Simulation summary

Q: What does r2SCAN+rVV10 give for a wurtzite Al$_{0.67}$Sc$_{0.33}$N(0001) film sandwiched between C-terminated TiC(111) electrodes under short-circuit conditions (8 cation planes thick, ordered alloy with zigzag chains of the rarer cation, rock-salt TiC strained to fit the film, single domain, planes counted from the interface that the polarization points away from) (remark: not checked against measurements; the electrode is strained by up to 7.1%; an electrode reconstructed; an interface reacted)?
A: The DOS at the Fermi level in cation layer 1 is 0.017 per eV per cation, the DOS at the Fermi level in cation layer 2 is 0.0013 per eV per cation, the DOS at the Fermi level in cation layer 3 is 0.00040 per eV per cation, the DOS at the Fermi level in cation layer 4 is 7.7e-05 per eV per cation, the DOS at the Fermi level in cation layer 5 is 0.00011 per eV per cation and the DOS at the Fermi level in cation layer 6 is 0.00040 per eV per cation.

Task: estimate the r2SCAN+rVV10 result for a shorted BaTiO$_{3}$-based FeCAP (P4mm phase, (001) orientation) with Pt(001) electrodes (9 cation planes thick, ending in BaO, fcc Pt strained to fit the film, abrupt single-domain model, planes counted from the interface that the polarization points away from) (remark: not checked against measurements).
Answer: DOS at the Fermi level in cation layer 1 0.013 per eV per cation, DOS at the Fermi level in cation layer 2 0.022 per eV per cation, DOS at the Fermi level in cation layer 3 0.00029 per eV per cation, DOS at the Fermi level in cation layer 4 0.0015 per eV per cation, DOS at the Fermi level in cation layer 5 1.3e-05 per eV per cation and DOS at the Fermi level in cation layer 6 0.00057 per eV per cation

Task: estimate the r2SCAN+rVV10 result for a short-circuited capacitor of tetragonal P4mm BaTiO$_{3}$(001) with Ru-terminated RuAl(001) electrodes (16 cation planes thick, ending in TiO2 below and BaO above, CsCl-type RuAl strained to fit the film, abrupt single-domain model, polarized away from the top interface, planes counted from the interface that the polarization points away from) (remark: not checked against measurements; the electrode is strained by up to 5.9%).
Answer: DOS at the Fermi level in cation layer 1 0.080 per eV per cation, DOS at the Fermi level in cation layer 2 0.13 per eV per cation, DOS at the Fermi level in cation layer 3 0.0021 per eV per cation, DOS at the Fermi level in cation layer 4 0.060 per eV per cation, DOS at the Fermi level in cation layer 5 0.00077 per eV per cation and DOS at the Fermi level in cation layer 6 0.056 per eV per cation

Q: What does r2SCAN+rVV10 give for a SrRuO$_{3}$/t-PbTiO$_{3}$ (P4mm)/SrRuO$_{3}$ (001) junction with SrO-terminated electrodes at zero bias (short circuit) (17 cation planes thick, ending in TiO2, cubic perovskite SrRuO3 strained to fit the film, abrupt single-domain model, with Sn in place of all the outermost cations at its top interface, polarized away from the top interface, planes counted from the interface that the polarization points away from) (remark: not checked against measurements)?
A: The DOS at the Fermi level in cation layer 1 is 0.0047 per eV per cation, the DOS at the Fermi level in cation layer 2 is 0.00062 per eV per cation, the DOS at the Fermi level in cation layer 3 is 0.00059 per eV per cation, the DOS at the Fermi level in cation layer 4 is 1.2e-05 per eV per cation, the DOS at the Fermi level in cation layer 5 is 4e-05 per eV per cation and the DOS at the Fermi level in cation layer 6 is 9.6e-07 per eV per cation.

Q: What does r2SCAN+rVV10 give for a shorted capacitor of wurtzite Al0.67Sc0.33N (0001) between Re(0001) electrodes (8 cation planes thick, ordered alloy with zigzag chains of the rarer cation, hcp Re strained to fit the film, abrupt single-domain model, planes counted from the interface that the polarization points away from) (remark: not checked against measurements)?
A: The DOS at the Fermi level in cation layer 1 is 0.029 per eV per cation, the DOS at the Fermi level in cation layer 2 is 0.0033 per eV per cation, the DOS at the Fermi level in cation layer 3 is 0.00037 per eV per cation, the DOS at the Fermi level in cation layer 4 is 0.00011 per eV per cation, the DOS at the Fermi level in cation layer 5 is 0.00032 per eV per cation and the DOS at the Fermi level in cation layer 6 is 0.0019 per eV per cation.

Task: estimate the r2SCAN+rVV10 result for a short-circuited capacitor of tetragonal P4mm BaTiO$_{3}$(001) with Rh-terminated RhAl(001) electrodes (monodomain ferroelectric of 17 cation planes with BaO terminations, CsCl-type RhAl epitaxially strained to it, atomically sharp interfaces, planes counted from the interface with negative bound polarization charge) (remark: not checked against measurements; the electrode is strained by up to 5.7%).
Answer: DOS at the Fermi level in cation layer 1 0.034 per eV per cation, DOS at the Fermi level in cation layer 2 0.019 per eV per cation, DOS at the Fermi level in cation layer 3 0.00038 per eV per cation, DOS at the Fermi level in cation layer 4 0.0011 per eV per cation, DOS at the Fermi level in cation layer 5 9.4e-06 per eV per cation and DOS at the Fermi level in cation layer 6 8.2e-05 per eV per cation

Task: estimate the r2SCAN+rVV10 result for a shorted metal-ferroelectric-metal structure of Pca2_1 Hf$_{0.5}$Zr$_{0.5}$O$_{2}$(001) with Ta-terminated TaC(111) as top and bottom electrodes (8 cation planes thick, ordered alloy, rock-salt TaC strained to fit the film, abrupt single-domain model, polarization counted from cubic fluorite, planes counted from the interface that the polarization points away from) (remark: not checked against measurements).
Answer: DOS at the Fermi level in cation layer 1 0.19 per eV per cation, DOS at the Fermi level in cation layer 2 0.012 per eV per cation, DOS at the Fermi level in cation layer 3 0.00080 per eV per cation, DOS at the Fermi level in cation layer 4 7.7e-05 per eV per cation, DOS at the Fermi level in cation layer 5 5.8e-05 per eV per cation and DOS at the Fermi level in cation layer 6 0.00086 per eV per cation

Q: What does r2SCAN+rVV10 give for a wurtzite AlN(0001) film sandwiched between Ta-terminated TaC(111) electrodes under short-circuit conditions (8 cation layers thick, TaC (NaCl structure) strained to the film's in-plane lattice, single-domain state, abrupt interfaces, layer 1 on the negative bound-charge side) (remark: not checked against measurements)?
A: The DOS at the Fermi level in cation layer 1 is 0.019 per eV per cation, the DOS at the Fermi level in cation layer 2 is 0.0011 per eV per cation, the DOS at the Fermi level in cation layer 3 is 0.00018 per eV per cation, the DOS at the Fermi level in cation layer 4 is 1.7e-05 per eV per cation, the DOS at the Fermi level in cation layer 5 is 2.7e-05 per eV per cation and the DOS at the Fermi level in cation layer 6 is 0.00052 per eV per cation.

Task: estimate the r2SCAN+rVV10 result for a wurtzite AlN(0001) film sandwiched between C-terminated TiC(111) electrodes under short-circuit conditions (8 cation layers thick, TiC (NaCl structure) strained to the film's in-plane lattice, single-domain state, abrupt interfaces, layer 1 on the negative bound-charge side) (remark: not checked against measurements).
Answer: DOS at the Fermi level in cation layer 1 0.019 per eV per cation, DOS at the Fermi level in cation layer 2 0.00056 per eV per cation, DOS at the Fermi level in cation layer 3 2.8e-05 per eV per cation, DOS at the Fermi level in cation layer 4 5.1e-06 per eV per cation, DOS at the Fermi level in cation layer 5 1.7e-05 per eV per cation and DOS at the Fermi level in cation layer 6 9.2e-05 per eV per cation

Task: estimate the r2SCAN+rVV10 result for a short-circuited capacitor of tetragonal P4mm BaTiO$_{3}$(001) with Ir-terminated IrAl(001) electrodes (16 cation planes thick, ending in TiO2 below and BaO above, CsCl-type IrAl strained to fit the film, abrupt single-domain model, polarized toward the top interface, planes counted from the interface that the polarization points away from) (remark: not checked against measurements; the electrode is strained by up to 6.2%).
Answer: DOS at the Fermi level in cation layer 1 0.12 per eV per cation, DOS at the Fermi level in cation layer 2 0.0053 per eV per cation, DOS at the Fermi level in cation layer 3 0.0044 per eV per cation, DOS at the Fermi level in cation layer 4 8.6e-05 per eV per cation, DOS at the Fermi level in cation layer 5 0.00019 per eV per cation and DOS at the Fermi level in cation layer 6 2.6e-06 per eV per cation

Task: estimate the r2SCAN+rVV10 result for a shorted capacitor of wurtzite GaN (0001) between Ti-ended TiB2(0001) electrodes (8 cation planes thick, AlB2-type TiB2 strained to fit the film, abrupt single-domain model, planes counted from the interface that the polarization points away from) (remark: not checked against measurements; the electrode is strained by up to 5.2%).
Answer: DOS at the Fermi level in cation layer 1 0.037 per eV per cation, DOS at the Fermi level in cation layer 2 0.0029 per eV per cation, DOS at the Fermi level in cation layer 3 0.00046 per eV per cation, DOS at the Fermi level in cation layer 4 7.5e-05 per eV per cation, DOS at the Fermi level in cation layer 5 0.00012 per eV per cation and DOS at the Fermi level in cation layer 6 0.00080 per eV per cation

Task: estimate the r2SCAN+rVV10 result for a shorted metal-ferroelectric-metal structure of Pca2_1 Hf$_{0.5}$Zr$_{0.5}$O$_{2}$(001) with Ti-terminated TiN(111) as top and bottom electrodes (8 cation planes thick, ordered alloy, rock-salt TiN strained to fit the film, abrupt single-domain model, polarization counted from cubic fluorite, with 1/2 F added for each outermost cation at its top interface, polarized away from the top interface, planes counted from the interface that the polarization points away from) (remark: not checked against measurements).
Answer: DOS at the Fermi level in cation layer 1 0.074 per eV per cation, DOS at the Fermi level in cation layer 2 0.0084 per eV per cation, DOS at the Fermi level in cation layer 3 0.0012 per eV per cation, DOS at the Fermi level in cation layer 4 0.00053 per eV per cation, DOS at the Fermi level in cation layer 5 0.0024 per eV per cation and DOS at the Fermi level in cation layer 6 0.025 per eV per cation

Task: estimate the r2SCAN+rVV10 result for an MFM capacitor at V = 0 (film: Pca21 HfO$_{2}$ (001), both electrodes: Ti (0001)) (8 cation planes thick, hcp Ti strained to fit the film, abrupt single-domain model, polarization counted from cubic fluorite, planes counted from the interface that the polarization points away from) (remark: not checked against measurements).
Answer: DOS at the Fermi level in cation layer 1 0.087 per eV per cation, DOS at the Fermi level in cation layer 2 0.0048 per eV per cation, DOS at the Fermi level in cation layer 3 0.00055 per eV per cation, DOS at the Fermi level in cation layer 4 8.3e-05 per eV per cation, DOS at the Fermi level in cation layer 5 0.00032 per eV per cation and DOS at the Fermi level in cation layer 6 0.0043 per eV per cation

Q: What does r2SCAN+rVV10 give for a shorted capacitor of wurtzite Al0.67Sc0.33N (0001) on Pt(111) and under Al(111) (8 cation planes thick, ordered alloy with zigzag chains of the rarer cation, fcc Pt and fcc Al strained to fit the film, abrupt single-domain model, polarized toward the top interface, planes counted from the interface that the polarization points away from) (remark: not checked against measurements)?
A: The DOS at the Fermi level in cation layer 1 is 0.023 per eV per cation, the DOS at the Fermi level in cation layer 2 is 0.0040 per eV per cation, the DOS at the Fermi level in cation layer 3 is 0.00044 per eV per cation, the DOS at the Fermi level in cation layer 4 is 0.00010 per eV per cation, the DOS at the Fermi level in cation layer 5 is 0.00011 per eV per cation and the DOS at the Fermi level in cation layer 6 is 0.00057 per eV per cation.

Task: estimate the r2SCAN+rVV10 result for a LaNiO$_{3}$/t-BaTiO$_{3}$ (P4mm)/LaNiO$_{3}$ (001) junction with LaO-terminated electrodes at zero bias (short circuit) (17 cation planes thick, ending in TiO2, cubic perovskite LaNiO3 strained to fit the film, abrupt single-domain model, planes counted from the interface that the polarization points away from) (remark: not checked against measurements).
Answer: DOS at the Fermi level in cation layer 1 0.025 per eV per cation, DOS at the Fermi level in cation layer 2 7.5e-05 per eV per cation, DOS at the Fermi level in cation layer 3 0.0024 per eV per cation, DOS at the Fermi level in cation layer 4 1.3e-05 per eV per cation, DOS at the Fermi level in cation layer 5 0.0011 per eV per cation and DOS at the Fermi level in cation layer 6 3.5e-05 per eV per cation

Task: estimate the r2SCAN+rVV10 result for a shorted metal-ferroelectric-metal structure of Pca2_1 Hf$_{0.5}$Zr$_{0.5}$O$_{2}$(001) with O-terminated IrO$_{2}$(100) as top and bottom electrodes (8 cation planes thick, ordered alloy, rutile IrO2 strained to fit the film, abrupt single-domain model, polarization counted from cubic fluorite, polarized from bottom to top, with one O vacancy in the outermost layer at the top interface, one per 79 Å², neutral cell, planes counted from the interface that the polarization points away from) (remark: not checked against measurements; the film became distorted at an interface).
Answer: DOS at the Fermi level in cation layer 1 0.052 per eV per cation, DOS at the Fermi level in cation layer 2 0.0031 per eV per cation, DOS at the Fermi level in cation layer 3 0.00037 per eV per cation, DOS at the Fermi level in cation layer 4 2.5e-05 per eV per cation, DOS at the Fermi level in cation layer 5 1.4e-05 per eV per cation and DOS at the Fermi level in cation layer 6 0.00013 per eV per cation